Computed values

With DFT (r2SCAN), we obtain for the Ag_Pt defect in SnCuPdPt in I4̄m2 (1 out of 8) a ΔE_sub of 1.2 eV.
Calculations on the Cd_Zn defect in ZnLa₂BaO₅ in I4/mcm (1 out of 4) with DFT (PBEsol) yield a ΔE_sub of 1.6 eV.
Calculations on the B_Ge defect (site 3 of 10) in Sn₂Ge₅ in Cm (1 out of 30) with DFT (r2SCAN) yield a ΔE_sub of 0.8 eV.
Calculations on the Si_As defect in Pd₂La₂PAsO₂ in P4mm (1 out of 4) with r2SCAN+SOC (remark: doubtful: it includes the strain energy of another functional's geometry) yield a ΔE_sub of 0.2 eV.
Calculations on the Zn_Sn defect in SnZr₅Ge₂ in Fmmm (1 out of 4) with DFT (r2SCAN) yield a ΔE_sub of 1.6 eV.
With DFT (PBEsol), we obtain for the C_N defect (site 4 of 8) in Sc₅Y₃N₈ in Cm (1 out of 16) a ΔE_sub of 4.1 eV.
Calculations on the As_P defect (4-fold site) in Zn₂Sr₂P₃ in P1̄ (1 out of 12) with DFT (PBEsol) yield a ΔE_sub of 0.1 eV.
With hybrid DFT (HSE06), we obtain for C substituting for N (next to 2 In, 2 Sc and 2 Y) in YSc4In3N8 in C2/m (1 in 16) (remark: doubtful: the run may have ended in a false, metastable or unconverged electronic or spin state) a ΔE_sub of 4.0 eV.
Calculations on the Pt_Cu defect in CuAg₅ in Amm2 (1 out of 6) with DFT (PBEsol) yield a ΔE_sub of -0.4 eV.
Calculations on the Se_As defect (next to 4 In) in ordered In₀.₇₅Al₀.₂₅P₀.₇₅As₀.₂₅ in R3m (1 out of 6) with hybrid DFT (HSE06) (remark: doubtful: it includes the strain energy of another functional's geometry) yield a ΔE_sub of 0.6 eV.
Calculations on the Se_Ge defect in GeS₂ in P4₂/nmc (1 out of 8) with SevenNet-l3i5+D3(BJ) (machine-learned potential) yield a ΔE_sub of 2.4 eV.
Calculations on the Sn_Ga defect (next to 1 P and 3 Sb) in ordered GaP₀.₃₇₅As₀.₂₅Sb₀.₃₇₅ in P3m1 (1 out of 24) with hybrid DFT (HSE06) yield a ΔE_sub of 1.5 eV.
With DFT (r2SCAN), we obtain for the W_Ti defect (next to 5 C and 1 N) in NbTiCN in C2/m (1 out of 12) (remark: doubtful) a ΔE_sub of 2.7 eV.
With DFT (PBEsol), we obtain for the Se_As defect (site 4 of 4) in ordered In₀.₈₇₅Ga₀.₁₂₅As₀.₅Sb₀.₅ in Pm (1 out of 8) (remark: doubtful) a ΔE_sub of -0.4 eV.
With r2SCAN+D3(BJ), we obtain for I substituting for Se (3-fold site) in Ga5P3Se3 in Pm (1 in 9) (remark: doubtful) a ΔE_sub of 1.8 eV.
With rev-vdW-DF2, we obtain for the Pt_Cu defect in CuNiSc in I4mm (1 out of 9) (remark: doubtful: it includes the strain energy of another functional's geometry) a ΔE_sub of -1.1 eV.